Simulation summary

At the PBE+D3(BJ) level, a free-standing 2D crystal of STeW (P63mc, no. 186) (3L) shows a mean nearest-neighbor separation of 2.522 Å, a height difference Δz between the highest and lowest atoms of 16.32 Å and an average interlayer distance d of 6.457 Å.